{"formula": "hexagonal Ge3 Sm2 Zn6", "sg": "P-62m", "xc": "r2SCAN", "formation enthalpy [eV/atom]": -0.5}
{"formula": "trigonal Cl8 Cs3 Hg2 Rb1", "sg": "P-3m1", "xc": "r2SCAN+rVV10", "nearest-neighbour bond length d(Hg–Cl) [angstrom]": 2.39, "nearest-neighbour bond length d(Rb–Cl) [angstrom]": 3.03, "nearest-neighbour bond length d(Cs–Cl) [angstrom]": 3.27}
{"formula": "tetragonal Au1 Ge1 La1 Mg2", "sg": "I4mm", "xc": "r2SCAN", "density of states at the Fermi energy including spin-orbit interaction [per eV per atom]": 0.30}
{"formula": "tetragonal Cd1 Cl6 Li1 Mn1", "sg": "P42nm", "xc": "r2SCAN+U", "average Bader charge of Li [e]": 0.92, "average Bader charge of Cd [e]": 1.24, "average Bader charge of Mn [e]": 1.63, "average Bader charge of Cl [e]": -0.63}
{"formula": "orthorhombic Co1 Fe1 Pt2", "sg": "Cmmm", "xc": "r2SCAN", "density of states at the Fermi energy including spin-orbit interaction [per eV per atom]": 0.62, "cohesive energy Ec including the spin-orbit interaction [eV/atom]": 5.13}
{"formula": "tetragonal C3 Ce2 Ni5", "sg": "P4/mbm", "xc": "r2SCAN", "shear modulus G [GPa]": 54.6, "Young's modulus E [GPa]": 146, "ν": 0.34, "crystallographic density Dx [g/cc]": 7.57, "K [GPa]": 146, "universal anisotropic index": 0.97}
{"formula": "K5V3O10", "sg": "P41212", "xc": "r2SCAN", "E_hull [meV atom⁻¹]": 0.0, "cohesive energy Ec [eV/atom]": 5.09, "crystallographic density Dx [g/cc]": 2.72}
{"formula": "NiAs-type NiPo", "xc": "r2SCAN", "Bader volume averaged over Ni sites [Å³]": 13.6, "Bader volume averaged over Po sites [Å³]": 26.8}